Simulation summary

| compound | symmetry | case | method | work function [eV] |
|---|---|---|---|---|
| BaCaZn | P4/mmm, #123 | (110) slab, 10.9-Å-thick slab | DFT-PBEsol | 2.64 |
| TiCoP | Pnma, #62 | (001) slab, 13.5-Å-thick slab | DFT-HSE06 | 3.47 |
| Zr₆SiSb₂ | P6̄2m, #189 | (101̄0) slab, 6.5-Å-thick slab | DFT-r2SCAN | 3.68 |
| CaLa₂Zn | Immm, #71 | (001) slab, 12.3-Å-thick slab | N12 | 2.28 |
| CaIr₂B₂ | Fddd, #70 | (010) slab, 4.6-Å-thick slab | vdW-DF-cx | 4.06 |
| ZrRuAl | P-62m | (10-10) surface, 8.4 Å film | MS-B86bl | 3.67 |
| Hf₂Ni₃Cu₄ | C2/m, #12 | (001) slab, 18.1-Å-thick slab | vdW-DF-C09 | 4.71 |
| MgScCuZn | F4̄3m, #216 | (110) slab, 9.0-Å-thick slab | DFT-r2SCAN | 3.76 |